Computed values

An N atom (bonded to 3 C and Al) of intact adsorbed AlH3(NEtMe2) on low-cristobalite SiO2 (101) facet terminated by single silanols at 4.9/nm² (0.61 nm⁻² coverage) was studied in r2SCAN ΔSCF on r2SCAN+rVV10 geometries (remark: not checked against measurements), where its core-level N 1s binding-energy shift (relative to N bonded to 3 C and Al in gaseous AlH3(NEtMe2)) equals -0.50 eV, its initial-state part of the N 1s shift (relative to N bonded to 3 C and Al in gaseous AlH3(NEtMe2)) equals 0.09 eV and its final-state (screening) part of the N 1s shift (relative to N bonded to 3 C and Al in gaseous AlH3(NEtMe2)) equals -0.59 eV. Within r2SCAN ΔSCF on r2SCAN+rVV10 geometries, an N atom (in F5H5HfN3W; bonded to 2 H and Hf) of the adsorbed product of the step Hf-N-H* + WF6 → Hf-N-WF5* + HF (earlier: HfCl4 binds at N-H and loses Cl as HCl, then NH3 replaces the grafted group's Cl with NH2, releasing HCl (three times)) on β-Si3N4(0001) surface with 6.0 NH2 and 6.0 NH groups per nm² (0.67 nm⁻² coverage) (remark: not checked against measurements; the product may have lower forms) is found to have a core-level N 1s binding-energy shift (relative to N bonded to 3 H in gaseous NH3) of -4.47 eV, an initial-state part of the N 1s shift (relative to N bonded to 3 H in gaseous NH3) of -1.67 eV and a final-state (screening) part of the N 1s shift (relative to N bonded to 3 H in gaseous NH3) of -2.80 eV.